{"compound": "Ta2Nb4AsP5", "space_group": "Imm2", "system": "uniaxial strain ∥ [001]: +2%", "method": "r2SCAN", "strain energy [meV per atom]": 4.147, "axial stress under uniaxial loading (tensile positive) [GPa]": 4.294}
{"compound": "MoPt2-type VPt2", "space_group": "Immm", "system": "+2.4% biaxial strain in the (100) plane", "method": "PET-OMat-S (machine-learned potential)", "strain energy [meV per atom]": 22.33, "mean in-plane stress σ∥ (positive = tensile) [GPa]": 9.924}
{"compound": "FeNiB2", "space_group": "Amm2", "system": "uniaxial strain ∥ [100]: +1.5%", "method": "PET-OMat-S (machine-learned potential)", "strain energy [meV per atom]": 1.517, "axial stress under uniaxial loading (tensile positive) [GPa]": 4.098}
{"compound": "Nb4S5Se3", "space_group": "P3m1", "system": "+2% biaxial strain in the (0001) plane", "method": "rev-vdW-DF2", "strain energy [meV per atom]": 10.96, "mean in-plane stress σ∥ (positive = tensile) [GPa]": 4.024}
{"compound": "ordered In0.2Ga0.4Al0.4Sb", "space_group": "Imm2", "system": "under biaxial strain of -2% in the (100) plane", "method": "PBEsol", "strain energy [meV per atom]": 8.041, "mean in-plane stress σ∥ (positive = tensile) [GPa]": -2.130}
{"compound": "HfSnSe2Te2", "system": "two-dimensional (2D) nanosheet, in-plane strain: +2.4%, biaxial", "method": "PBE", "strain energy [meV per atom]": 9.535, "avg. in-plane σ2D (tension > 0) [N/m]": 1.372}
{"compound": "C15 KBi2", "system": "under biaxial strain of +3.6% in the (001) plane", "method": "PBE+D3(BJ)", "remark": "doubtful: the k-mesh, or the interpolation on it, may be too coarse", "strain energy [meV per atom]": 5.251, "mean in-plane stress σ∥ (positive = tensile) [GPa]": 1.061}
{"compound": "γ-TiH", "space_group": "P42/mmc", "system": "under biaxial strain of -2.4% in the (001) plane", "method": "MACE-MPA-0 (machine-learned potential)", "strain energy [meV per atom]": 4.361, "mean in-plane stress σ∥ (positive = tensile) [GPa]": -3.154}
{"compound": "rock-salt AgCl", "space_group": "Fm-3m", "system": "under biaxial strain of +3% in the (110) plane, other dimensions fixed", "method": "GFN1-xTB (tight binding)", "strain energy [meV per atom]": 14.82, "mean in-plane stress σ∥ (positive = tensile) [GPa]": 3.362}
{"compound": "ordered Ga0.4Al0.6As", "space_group": "I-4m2", "system": "under biaxial strain of +1.6% in the (001) plane, other dimensions fixed", "method": "GFN1-xTB (tight binding)", "strain energy [meV per atom]": 4.734, "mean in-plane stress σ∥ (positive = tensile) [GPa]": 2.007}
{"compound": "CdCl2", "system": "two-dimensional (2D) nanosheet, +3% in-plane uniaxial strain perpendicular to the shortest lattice vector", "method": "PBEsol", "strain energy [meV per atom]": 2.514, "uniaxial membrane stress (negative in compression) [N/m]": 0.785}
{"compound": "CuGaSiO4", "space_group": "Cc", "system": "under biaxial strain of -0.5% in the (001) plane", "method": "r2SCAN+D4", "strain energy [meV per atom]": 0.332, "mean in-plane stress σ∥ (positive = tensile) [GPa]": -0.977}
{"compound": "ordered Si0.25Ge0.75", "space_group": "P-4m2", "system": "under biaxial strain of +3.6% in the (001) plane, other dimensions fixed", "method": "GFN1-xTB (tight binding)", "strain energy [meV per atom]": 28.00, "mean in-plane stress σ∥ (positive = tensile) [GPa]": 4.697}
{"compound": "TiMo", "space_group": "Cmmm", "system": "uniaxial strain ∥ [010]: -0.5%", "method": "EAM (force field)", "remark": "doubtful: it relaxed to a cell whose proportions differ from the given one's by over 8%", "strain energy [meV per atom]": 0.286, "axial stress under uniaxial loading (tensile positive) [GPa]": -1.107}
{"compound": "ordered Cd0.5Zn0.5Se0.5Te0.5", "space_group": "R3m", "system": "uniaxial [1-100] strain of +1.5%, laterally clamped", "method": "PET-MAD-S 1.6 (machine-learned potential)", "strain energy [meV per atom]": 1.425, "axial stress under uniaxial loading (tensile positive) [GPa]": 1.085}
{"compound": "cubic LaAlO3", "system": "uniaxial strain ∥ [110]: +2%", "method": "PBE", "strain energy [meV per atom]": 4.307, "axial stress under uniaxial loading (tensile positive) [GPa]": 6.181}
{"compound": "ZrPtS4", "system": "two-dimensional (2D) nanosheet, +0.8% uniaxial strain along the shortest lattice vector", "method": "GFN1-xTB (tight binding)", "strain energy [meV per atom]": 0.408, "uniaxial membrane stress (negative in compression) [N/m]": 0.433}
{"compound": "PbGe2Te3", "space_group": "P-3m1", "system": "+1% biaxial strain in the (0001) plane", "method": "PBE", "strain energy [meV per atom]": 1.305, "mean in-plane stress σ∥ (positive = tensile) [GPa]": 0.735}
{"compound": "Ga6AlP3As4", "space_group": "R3m", "system": "-1% biaxial strain in the (0001) plane", "method": "SevenNet-l3i5 (machine-learned potential)", "strain energy [meV per atom]": 1.972, "mean in-plane stress σ∥ (positive = tensile) [GPa]": -1.428}
{"compound": "rock-salt ZnO", "space_group": "Fm-3m", "system": "+1% biaxial strain in the (001) plane", "method": "r2SCAN+D3(BJ)-ATM", "strain energy [meV per atom]": 1.376, "mean in-plane stress σ∥ (positive = tensile) [GPa]": 2.218}
{"compound": "TaNO", "space_group": "C2/m", "system": "+3% biaxial strain in the (001) plane, other dimensions held", "method": "PBEsol", "strain energy [meV per atom]": 38.83, "mean in-plane stress σ∥ (positive = tensile) [GPa]": 14.62}
{"compound": "SiO2", "space_group": "Ima2", "system": "under biaxial strain of -3.6% in the (001) plane, other dimensions fixed", "method": "non-SCC DFTB (tight binding)", "strain energy [meV per atom]": 17.15, "mean in-plane stress σ∥ (positive = tensile) [GPa]": -4.506}
{"compound": "ordered W0.875Mo0.125", "space_group": "C2/m", "system": "uniaxial strain ∥ [010]: +0.8%", "method": "EAM (force field)", "strain energy [meV per atom]": 1.237, "axial stress under uniaxial loading (tensile positive) [GPa]": 3.135}
{"compound": "HfTi2Nb2N5", "space_group": "R-3m", "system": "-1.2% uniaxial strain along [11-20]", "method": "PET-MAD-S 1.6 (machine-learned potential)", "strain energy [meV per atom]": 1.240, "axial stress under uniaxial loading (tensile positive) [GPa]": -3.111}
{"compound": "ordered Hf0.5Zr0.5O2", "space_group": "Pc", "system": "uniaxial [100] strain of +1%, laterally clamped", "method": "r2SCAN", "strain energy [meV per atom]": 1.227, "axial stress under uniaxial loading (tensile positive) [GPa]": 3.367}
{"compound": "CaMnBi2", "space_group": "P4/nmm", "system": "+3.6% biaxial strain in the (100) plane", "method": "MACE-MPA-0 (machine-learned potential)", "strain energy [meV per atom]": 13.48, "mean in-plane stress σ∥ (positive = tensile) [GPa]": 1.981}
{"compound": "ordered Ga0.125Al0.875As", "space_group": "P-4m2", "system": "under biaxial strain of +2% in the (001) plane", "method": "PBE", "strain energy [meV per atom]": 6.002, "mean in-plane stress σ∥ (positive = tensile) [GPa]": 2.003}
{"compound": "Fe2CoPd2Ni3", "space_group": "C2/m", "system": "under biaxial strain of +0.8% in the (010) plane", "method": "EAM (force field)", "strain energy [meV per atom]": 1.215, "mean in-plane stress σ∥ (positive = tensile) [GPa]": 1.953}
{"compound": "LiMnO2", "space_group": "Fddd", "system": "-1.5% biaxial strain in the (001) plane", "method": "SevenNet-0 (machine-learned potential)", "strain energy [meV per atom]": 2.822, "mean in-plane stress σ∥ (positive = tensile) [GPa]": -3.207}
{"compound": "wurtzite GaN", "system": "under biaxial strain of +2.4% in the (10-10) plane", "method": "GFN1-xTB (tight binding)", "strain energy [meV per atom]": 8.926, "mean in-plane stress σ∥ (positive = tensile) [GPa]": 4.440}
{"compound": "LuTlPI", "space_group": "R3m", "system": "under biaxial strain of -3.6% in the (0001) plane", "method": "PBE+D3(BJ)", "strain energy [meV per atom]": 20.68, "mean in-plane stress σ∥ (positive = tensile) [GPa]": -3.224}
{"compound": "TlGaPAs", "space_group": "Pmm2", "system": "uniaxial strain ∥ [001]: -1%", "method": "LDA", "strain energy [meV per atom]": 0.467, "axial stress under uniaxial loading (tensile positive) [GPa]": -0.607}